Calculated properties

| Crystal | Space group | Functional | ΔEf [eV/atom] |
|---|---|---|---|
| Mg-Ta-Ir compound MgTaIr₂ | P4/mmm, No. 123 | PBEsol+SOC | -0.47 |